[r²SCAN+D3(BJ)-ATM] AgScNb2O7 in I-4m2, at 2.5 GPa: volume per atom = 14 Å³ per atom
[PET-OMAD-S (machine-learned potential)] AlGa3O6 in R3, -1% biaxial strain in the (0001) plane: volume per atom = 9 Å³ per atom